DFT results

Task: estimate the DFT-HSE06 result for PdBiTe (P213).
Answer: electronic DOS in a window of about ±0.4 eV centered on the Fermi energy 0.375 states/eV per atom

Q: What does MS-B86bl give for Ta₂Nb₅ (C2/m)?
A: The electronic DOS in a window of about ±0.4 eV centered on the Fermi energy is 1.348 states/eV per atom.

Task: estimate the SOGGA result for a neutral indium monovacancy (site 2 of 2) in Mg₅In₄Ga (P4/mmm) (supercell of 40 atoms) (remark: doubtful).
Answer: electronic DOS in a window of about ±0.4 eV centered on the Fermi energy 0.391 states/eV per atom

Q: What does DFT (LDA) give for a neutral niobium monovacancy in TiNbCo₄Al₂ (P-4m2) (supercell of 32 atoms)?
A: The electronic DOS in a window of about ±0.4 eV centered on the Fermi energy is 0.781 states/eV per atom.

Q: What does DFT-r2SCAN give for nickel incorporated on the ruthenium sublattice (site 3 of 3) in Ru₆RhAl₇ (P4/mmm) (16.7% Ni doping)?
A: The electronic DOS in a window of about ±0.4 eV centered on the Fermi energy is 0.576 states/eV per atom.

Q: What does rev-vdW-DF2 give for CaRhZn (C2/m)?
A: The electronic DOS in a window of about ±0.4 eV centered on the Fermi energy is 0.601 states/eV per atom.

Q: What does OFR2 give for neutral antisite silicon on the technetium sublattice in TcSi (P2₁3) (supercell of 32 atoms)?
A: The electronic DOS in a window of about ±0.4 eV centered on the Fermi energy is 0.630 states/eV per atom.

Task: estimate the WC result for neutral antisite rhodium on the ruthenium sublattice in Zr₃RuRh₂ (P4/mmm) (supercell of 24 atoms).
Answer: electronic DOS in a window of about ±0.4 eV centered on the Fermi energy 0.853 states/eV per atom

Q: What does DFT-HSE06 give for tin incorporated on the ruthenium sublattice in CsCl-type ruthenium monoaluminide (1/16 substitution)?
A: The electronic DOS in a window of about ±0.4 eV centered on the Fermi energy is 0.434 states/eV per atom.

Task: estimate the DFT-PBEsol result for Sc2Zr6SO (Fm-3m).
Answer: electronic DOS in a window of about ±0.4 eV centered on the Fermi energy 0.812 states/eV per atom, polycrystalline shear modulus in the Voigt-Reuss-Hill approximation 57.38 GPa, polycrystalline Young's modulus (Hill) 148.0 GPa, maximum zone-centre phonon frequency ω_max of the modelled cell 525.4 cm⁻¹, excess enthalpy over a mechanical mixture of Pm-3m ScZr₃O and Pm-3m ScZr₃S -50.12 meV/atom and Voigt-Reuss-Hill Poisson ratio ν_VRH 0.289

Task: estimate the DFT-r2SCAN result for fluorine incorporated on the sulfur sublattice (next to 1 Mg, 1 Sc and 2 Ti) in MgScTiS₄ (Imma) (12.5% F doping).
Answer: electronic DOS in a window of about ±0.4 eV centered on the Fermi energy 0.202 states/eV per atom, near-EF spin polarization 85.29 %, net spin magnetic moment per cell 3 Bohr magnetons and highest spin magnetic moment among all atomic sites 1.119 Bohr magnetons

Task: estimate the DFT (LDA) result for a neutral Nb-on-Zr antisite in Zr2Nb2C3 (R-3m) (28-atom cell).
Answer: electronic DOS in a window of about ±0.4 eV centered on the Fermi energy 0.532 states/eV per atom

Q: What does HISS give for La₃Y₅S₈ (R-3m)?
A: The electronic DOS in a window of about ±0.4 eV centered on the Fermi energy is 0.394 states/eV per atom.

Q: What does vdW-DF3-opt1 give for Hf₅IrNi₂ (Fmmm)?
A: The electronic DOS in a window of about ±0.4 eV centered on the Fermi energy is 1.007 states/eV per atom.

Task: estimate the r²SCAN+SOC result for a neutral Se vacancy in Y4TeSe2 (R-3m) (28-atom cell).
Answer: electronic DOS in a window of about ±0.4 eV centered on the Fermi energy 0.646 states/eV per atom

Q: What does DFT-PBEsol give for carbon incorporated on the oxygen sublattice (site 1 of 3) in Sr₂Cu₃O₅ (Cmmm) (10% C doping)?
A: The electronic DOS in a window of about ±0.4 eV centered on the Fermi energy is 0.349 states/eV per atom.